| compound | space group | case | functional | remark | result |
|---|---|---|---|---|---|
| tausonite (strontium titanate) | - | substitutional P on the Sr site (P_Sr) | DD-RSH-CAM | this charge state isn't settled | distance between P and its nearest neighbor O in the +3 charge state 1.49 Å; phosphorus displacement from the lattice site in the +3 charge state 1.12 Å; distance between P and its nearest neighbor O in the +1 charge state 1.64 Å; phosphorus displacement from the lattice site in the +1 charge state 1.04 Å |
| WO3 | P21/c | interstitial P | HSE06 | this charge state isn't settled | distance between P and its nearest neighbor O in the +5 charge state 1.51 Å; distance between P and its nearest neighbor O in the +3 charge state 1.66 Å |
| A-type lanthanum oxide | - | P interstitial (P_i) | DD-RSH-CAM | this charge state isn't settled | distance between P and its nearest neighbor O in the +5 charge state 1.51 Å; distance between P and its nearest neighbor O in the +3 charge state 1.58 Å; distance between P and its nearest neighbor O in the -1 charge state 1.65 Å |
| PZT 50/50 | R3m | substitutional P on the Pb site (P_Pb), site 3a, first coordination shell 9 × O, average site–O distance 2.77 Å | DD-RSH-CAM | this charge state isn't settled | distance between P and its nearest neighbor O in the +3 charge state 1.50 Å; phosphorus displacement from the lattice site in the +3 charge state 1.10 Å; distance between P and its nearest neighbor O in the +1 charge state 1.63 Å; phosphorus displacement from the lattice site in the +1 charge state 0.81 Å; distance between P and its nearest neighbor O in the 0 charge state 1.62 Å; phosphorus displacement from the lattice site in the 0 charge state 0.76 Å |
| ZrO2 | Pca21 | interstitial P | HSE06 | this charge state isn't settled | distance between P and its nearest neighbor O in the +5 charge state 1.68 Å; distance between P and its nearest neighbor O in the +3 charge state 1.57 Å; distance between P and its nearest neighbor O in the +1 charge state 1.65 Å |
| B-tantalum pentoxide | C2/c | substitutional P on the Ta site (P_Ta) | r2SCAN | this charge state isn't settled | distance between P and its nearest neighbor O in the +2 charge state 1.51 Å; phosphorus displacement from the lattice site in the +2 charge state 0.64 Å; distance between P and its nearest neighbor O in the +1 charge state 1.50 Å; phosphorus displacement from the lattice site in the +1 charge state 1.62 Å |
| ferroelectric lithium niobate | R3c | substitutional P on the Nb site (P_Nb) | DD-RSH-CAM | this charge state isn't settled | distance between P and its nearest neighbor O in the +4 charge state 1.50 Å; phosphorus displacement from the lattice site in the +4 charge state 0.70 Å; distance between P and its nearest neighbor O in the +2 charge state 1.50 Å; phosphorus displacement from the lattice site in the +2 charge state 0.72 Å; distance between P and its nearest neighbor O in the 0 charge state 1.50 Å; phosphorus displacement from the lattice site in the 0 charge state 0.58 Å |